Simulation summary

metal-insulator-metal stack (monoclinic HfO$_{2}$(010), W(110) electrodes, O excess of 5.6 atoms/nm²), Hf atom (bonded to 6 O at 2.01 to 2.30 Å and 1 N at 2.26 Å; bonded to the added N; 2.7 Å into the monoclinic HfO2(010) from the electrode's outer plane) at interstitial N (1.7 Å into the monoclinic HfO2(010) from the electrode's outer plane) in a stack | LAK ΔSCF on r2SCAN geometries (remark: atoms' shifts narrowly missed their lab check; one small model of the interface; atoms move off their sites; a final state screened by an electron from the metal, up to 1 eV under the poorly screened one; the oxide's binding energies are probably too high) | difference of the Hf 4f binding energy from that of gaseous HfF4 (the solid's counted from the Fermi level, and the gas's from the vacuum level): -9.14 eV
amorphous HfO2 between TiN(001) electrodes, Hf atom (bonded to 7 O at 2.05 to 2.81 Å and 1 N at 2.82 Å; bonded to the added O; 2.8 Å into the amorphous HfO2 from the electrode's outer plane) at interstitial O (1.7 Å into the amorphous HfO2 from the electrode's outer plane) in a stack | LAK ΔSCF on r2SCAN geometries (remark: atoms' shifts narrowly missed their lab check; one small model of the interface; the stack has a lower, rebuilt form; includes a wider rearrangement of the stack; atoms move off their sites; a final state screened by an electron from the metal, up to 1 eV under the poorly screened one; the oxide's binding energies are probably too high) | difference of the Hf 4f binding energy from that of gaseous HfF4 (the solid's counted from the Fermi level, and the gas's from the vacuum level): -7.82 eV
amorphous HfO2 and amorphous SiO2 between TiN(001) electrodes with 1.7 more O per nm², Hf atom (bonded to 6 O at 2.01 to 2.44 Å and 1 N at 2.33 Å; 2.5 Å into the amorphous HfO2 from the electrode's outer plane) in a stack | LAK ΔSCF on r2SCAN geometries (remark: atoms' shifts narrowly missed their lab check; one small model of the interface; a final state screened by an electron from the metal, up to 1 eV under the poorly screened one; the oxide's binding energies are probably too high) | difference of the Hf 4f binding energy from that of gaseous HfF4 (the solid's counted from the Fermi level, and the gas's from the vacuum level): -8.04 eV
amorphous HfO$_{2}$ capacitor with TaN(001) electrodes, Hf atom (bonded to 6 O at 2.02 to 2.31 Å and 1 N at 2.36 Å; 2.3 Å into the amorphous HfO2 from the electrode's outer plane) in a stack | r2SCAN ΔSCF (remark: atoms' shifts narrowly missed their lab check; one small model of the interface; a final state screened by an electron from the metal, up to 1 eV under the poorly screened one; the oxide's binding energies are probably too high) | difference of the Hf 4f binding energy from that of gaseous HfF4 (the solid's counted from the Fermi level, and the gas's from the vacuum level): -8.15 eV